Simulation summary

With TM, we obtain for ordered Sc0.25In0.5Al0.25N (space group P2/m) an electron effective mass m* of 0.16 m0.